Simulation summary

orthorhombic Mo-Ga compound Mo5Ga2 (space group Pmmm), no spin by r2SCAN → formation enthalpy -0.2 eV per atom